Sn3S4Se2, two-dimensional (2D) nanosheet
functional: PBEsol
remark: doubtful
EA: 5.12 eV

GeSiO3, two-dimensional (2D) nanosheet, cell parameters taken from GeTiO3
functional: PBEsol
EA: 2.00 eV

WS2, two-dimensional (2D) nanosheet, ε_biax = +4.8% in plane
functional: PBE
EA: 4.58 eV

GaTe, sheet, +3% uniaxial strain in its plane, at right angles to a shortest lattice vector, other dimensions held
functional: PBEsol
EA: 3.94 eV

InS, two-dimensional (2D) nanosheet
functional: PBE0@PBE
EA: 4.11 eV

Al2SeS, two-dimensional (2D) nanosheet, ε_biax = +1.5% in plane
functional: revPBE
EA: 3.67 eV

Hf3S5Te, two-dimensional (2D) nanosheet, ε_biax = +3% in plane
functional: HSE06@PBE
EA: 4.43 eV

ScBiSb2Te6, sheet
functional: HSE06
remark: doubtful
EA: 4.44 eV